First-principles data

- TlLaS2 (No. 166): HSE06, with r2SCAN's spin-orbit correction calculated absorber energy bandgap (E_g) in the photodiode 2.53 eV